Simulation summary

orthorhombic Ag2NiCuAl6 (space group #38) by SCAN+rVV10 -> calculated bandgap 0.00 eV
orthorhombic TiNb6In (space group #38), at 3 GPa by DFT (PBEsol) -> calculated bandgap 0.00 eV
orthorhombic ZnSnSCl2 (space group #63) by hybrid DFT (HSE06) -> calculated bandgap 3.10 eV
O1-NiO2 (space group #164), uniaxial strain ε = -3% along [0001] by rVV10 (remark: doubtful: it relaxed to a cell whose proportions differ from the given one's by over 8%) -> calculated bandgap 0.64 eV
monoclinic AuSn4InSb4 (space group #3), at 4.5 GPa by hybrid DFT (HSE06) -> calculated bandgap 0.00 eV
orthorhombic AgInS2 (space group #38) by MS-PBEl -> calculated bandgap 0.00 eV [measured: AgInS2 (orthorhombic): band gap = 1.98 eV (bulk value)]
trigonal Ti3S4Se2 (space group #156), same cell size and shape as W3S4Se2 by HLE17 (remark: doubtful: so small a gap may close between the k-points) -> calculated bandgap 0.04 eV
hexagonal SiHCl3 (space group #173), at 2 GPa by HSE06+D3 -> calculated bandgap 7.47 eV
FePd3Au (space group Cmcm), on the lattice of FePd3Cu by HISS (remark: doubtful: it relaxed to a cell whose proportions differ from the given one's by over 8%) -> calculated bandgap 0.00 eV
K2NaUF6 (space group Fm-3m) by hybrid DFT (HSE06) (remark: doubtful) -> calculated bandgap 0.00 eV
NbMoB (space group Cmcm) by LAK -> calculated bandgap 0.00 eV
tetragonal Fe5Pt4 (space group #139), FM spin arrangement by PBEsol+SOC -> calculated bandgap 0.00 eV
orthorhombic Co6AgRu2Al6 (space group #69) by DFT (LDA) -> calculated bandgap 0.00 eV
Au3Mg (space group I4/mmm), -1% uniaxial strain along [001] by hybrid DFT (HSE06) -> calculated bandgap 0.00 eV
tetragonal Cd5Sn3 (space group #123) by HSEsol -> calculated bandgap 0.00 eV
monoclinic C5FeS5 (space group #15), at 2 GPa by rev-vdW-DF2 -> calculated bandgap 1.64 eV
monoclinic Si8Ge3C3Sn2 (space group #6), at 4.5 GPa by SCAN+rVV10 -> calculated bandgap 0.00 eV
orthorhombic NiSiS (space group #29), same cell size and shape as PtSiS by hybrid DFT (HSE06) -> calculated bandgap 0.69 eV
ilmenite CdSnO3, uniaxial strain ε = +1.2% along [1-100] by GW (G0W0 from HSE06) -> calculated bandgap 3.05 eV [measured: unstrained CdSnO3 (ilmenite, R-3): band gap = 3.07 eV]
B2 AgSc, +1% biaxial strain parallel to (001) by DFT (LDA) -> calculated bandgap 0.00 eV
BaPbAu2As2 (space group P-3m1) by HSE12s -> calculated bandgap 0.00 eV
Cd2SSe (space group R-3m), +3% shear strain between [1-100] and [11-20] by DFT (PBEsol) -> calculated bandgap 0.00 eV
orthorhombic CoNiAgCu (space group #25), +1% uniaxial deformation along [001], cell otherwise fixed by hybrid DFT (HSE06) -> calculated bandgap 0.00 eV
Sn4H8N2S2 (space group C2/c), +2% biaxial strain in the (001) plane, other dimensions held by rVV10 -> calculated bandgap 1.15 eV
monoclinic NbVMo4 (space group #11), -1.2% biaxial strain parallel to (001) by hybrid DFT (HSE06) -> calculated bandgap 0.00 eV
orthorhombic Sr2Ti2O5 (space group #47) by hybrid DFT (HSE06) -> calculated bandgap 0.00 eV
monoclinic ordered Ta0.25Nb0.75As0.25P0.75 (space group #8), at 15 GPa by optB88-vdW -> calculated bandgap 0.00 eV
triclinic Y3GaSe4S2 (space group #1), +3.6% (001) biaxial strain, out-of-plane dimension fixed by hybrid DFT (HSE06) -> calculated bandgap 2.54 eV
orthorhombic ZrSeTe (space group #24), uniaxial strain ε = -0.5% along [010] by DFT (PBEsol) -> calculated bandgap 0.80 eV
GaSnBi2 (space group Fm-3m) by hybrid DFT (HSE06) -> calculated bandgap 0.00 eV
trigonal SrY2S3 (space group #164), P-3m1-type order, 33% pairs of dissimilar atoms by HSEsol -> calculated bandgap 0.00 eV
TiMnRhGe (space group F-43m) by hybrid DFT (HSE06) -> calculated bandgap 1.03 eV